Simulation summary

With r²SCAN, we obtain for Ga7P2As3Sb2 (space group Cm, #8) (under an applied pressure of 0.5 GPa) a lattice constant a of 28.93 Å, a lattice constant b of 4.049 Å, a lattice constant c of 5.712 Å, a density of 5.155 g/cm³, a mean distance to the nearest neighbour of 2.436 Å and a shortest distance from As to its first shell of neighbours of 2.446 Å.
Calculations on Pb2OF2 (space group P4_2/nmc, #137) (at the lattice parameters of Sn2OF2) with PBE0@PBE yield a calculated band gap of 4.1 eV.